Simulation summary

r²SCAN run on TiVO4 in C2221, (111) facet (remark: may be polar) finished: surface energy = 0.7 J/m2
r²SCAN run on Y4ScPd2Cd in I4/mcm finished: net magnetic moment = 0.1 μB/atom
r²SCAN run on NiRh8 in I4/mmm finished: elongation of the equilibrium shape = 1, flatness of the equilibrium shape = 1.01, mean surface energy of the equilibrium shape = 2.29 J/m², formation energy of a 5 nm particle = 0.279 eV per atom, sphericity of the equilibrium shape = 0.94
r²SCAN+rVV10 run on stibnite (Sb2S3) in Pnma finished: calculated band gap = 1.1 eV; vs lab value: band gap 1.7 eV (orthorhombic, 300 K)
r²SCANh run on Ca23ZnSn4O32 in Cmmm (remark: without LO-TO splitting) finished: highest zone-center phonon frequency = 565 cm-1
r²SCAN run on Sc5S7 in C2/m, (101) facet finished: surface energy = 0.6 J/m2
G₀W₀@r²SCAN run on BaCa2MgSi2O8 in P-3 finished: calculated band gap by G0W0 = 8.12 eV
r²SCAN run on Ca3Pd4Si4N3 in I4/mmm finished: net magnetic moment = 0.0 μB/atom
r²SCAN run on Zr4AlC3 in P63/mmc finished: surface energy of the lowest termination of the easiest face at the C-rich limit = 1.99 J/m², work function of the lowest termination of the easiest face at the C-rich limit = 4.54 eV
DD-r²SCANH with spin-orbit coupling run on fersmite (CaNb2O6) finished: excess of the least direct gap over the band gap by DD-r2SCANH = 0.08 eV
the study of a defect in HSE06 (with r²SCAN+rVV10's lattice and size correction) run on tetradymite (Bi14Te13S8), W_Bi finished: defect's donor level by HSE06, below the conduction-band bottom = 0.21 eV, defect's deepest level by HSE06, from the nearer band edge = 0.38 eV
r²SCAN run on La2Ag5Al5 in Pmmm, neutral V_Al finished: change of the net moment by a vacancy = 0.00 μB